Calculated properties

| Formula | Space group | Method | Result |
|---|---|---|---|
| Ga2Ra | #191 | r2SCAN | average Bader charge of Ra 1.23 e; average Bader charge of Ga -0.62 e |
| ordered Ba0.25Sr0.25Ca0.5 | #216 | r2SCAN | average Bader charge of Ba 0.52 e; average Bader charge of Sr 0.60 e; average Bader charge of Ca -0.56 e |
| Al2O6U | #12 | r2SCAN | average Bader charge of Al 2.60 e; average Bader charge of U 3.04 e; average Bader charge of O -1.37 e |
| La3NiZn2 | Pnma | r2SCAN | average Bader charge of La 1.07 e; average Bader charge of Ni -1.08 e; average Bader charge of Zn -1.07 e |
| AgAl3Ga4Sr2 | #115 | r2SCAN | average Bader charge of Sr 1.35 e; average Bader charge of Ag -0.58 e; average Bader charge of Ga -1.19 e; average Bader charge of Al 0.88 e |
| C4CaO4 | #141 | r2SCAN | average Bader charge of Ca 1.70 e; average Bader charge of C 0.86 e; average Bader charge of O -1.29 e |
| BaIn2Mg4 | #166 | r2SCAN | average Bader charge of Ba 1.22 e; average Bader charge of Mg 1.22 e; average Bader charge of In -3.05 e |
| F10Se2Sr | #15 | r2SCAN+rVV10 | average Bader charge of Sr 1.78 e; average Bader charge of Se 2.45 e; average Bader charge of F -0.67 e |
| Cl6Cs2KTb | #225 | r2SCAN+rVV10 | average Bader charge of Cs 0.90 e; average Bader charge of K 0.84 e; average Bader charge of Tb 2.12 e; average Bader charge of Cl -0.79 e |
| GaLaPt | #194 | r2SCAN | average Bader charge of La 1.59 e; average Bader charge of Pt -1.58 e; average Bader charge of Ga 0.00 e |
| CsF6HgY | #74 | r2SCAN | average Bader charge of Cs 0.95 e; average Bader charge of Y 2.38 e; average Bader charge of Hg 1.34 e; average Bader charge of F -0.78 e |
| Au4Ga2Zr3 | #12 | r2SCAN | average Bader charge of Zr 1.51 e; average Bader charge of Au -1.16 e; average Bader charge of Ga 0.05 e |
| Ba(NH3)2Se2 | P-1 | r2SCAN+rVV10 | average Bader charge of Ba 1.50 e; average Bader charge of N -1.17 e; average Bader charge of H 0.38 e; average Bader charge of Se -0.73 e |
| Ag4GaSn | Imma | r2SCAN | average Bader charge of Ag -0.13 e; average Bader charge of Ga 0.30 e; average Bader charge of Sn 0.21 e |
| Au6Ca5Sr | #65 | r2SCAN | average Bader charge of Sr 1.34 e; average Bader charge of Ca 1.39 e; average Bader charge of Au -1.38 e |
| Ga6PaPu | #187 | r2SCAN | average Bader charge of Pa 1.44 e; average Bader charge of Pu 1.17 e; average Bader charge of Ga -0.43 e |
| Al3Y2 | #71 | r2SCAN | average Bader charge of Y 1.46 e; average Bader charge of Al -0.97 e |
| Au3In4 | #12 | r2SCAN | average Bader charge of Au -0.87 e; average Bader charge of In 0.65 e |
| Cu3O6S | #4 | r2SCAN+U | average Bader charge of Cu 1.22 e; average Bader charge of S 4.04 e; average Bader charge of O -1.29 e |
| AuNi2Y2 | #127 | r2SCAN | average Bader charge of Y 1.64 e; average Bader charge of Ni -0.99 e; average Bader charge of Au -1.30 e |
| CSb2Sc4 | #139 | r2SCAN | average Bader charge of Sc 1.53 e; average Bader charge of C -2.29 e; average Bader charge of Sb -1.91 e |
| SrMgPt | P4/nmm | r2SCAN | average Bader charge of Sr 1.30 e; average Bader charge of Mg 1.47 e; average Bader charge of Pt -2.78 e |
| BiCuYb | #194 | r2SCAN | average Bader charge of Yb 1.38 e; average Bader charge of Cu -0.30 e; average Bader charge of Bi -1.08 e |
| InNbS2 | P-6m2 | r2SCAN | average Bader charge of In 0.40 e; average Bader charge of Nb 1.58 e; average Bader charge of S -0.99 e |